{"formula": "monoclinic Mg2GeSiN4", "sg": "#7", "case": "Ga-for-Si substitution, 1 out of 4", "xc": "PBEsol+D3(BJ)", "theoretical widest gap near the Fermi level [eV]": 2.973, "theoretical gap between filled and empty levels [eV]": 0.000}
{"formula": "rhombohedral Zr2CN", "sg": "#166", "case": "(10-10) slab, slab thickness = 4.7 Å", "xc": "SevenNet-0 (machine-learned potential)", "surface energy [J/m²]": 2.60}
{"formula": "TiO2-B", "case": "neutral Ti-site vacancy (6-fold site), oxygen-rich, 36 atoms/cell", "xc": "AM05", "remark": "doubtful: it includes the strain energy of another functional's geometry", "formation energy [eV]": 6.26}
{"formula": "Hf3ZrO8", "sg": "I-42m", "xc": "GGA-PBEsol", "density [g/cm³]": 9.543, "mean distance to the nearest neighbour [Å]": 2.069, "mean distance from Zr to its 4 nearest neighbours [Å]": 2.070}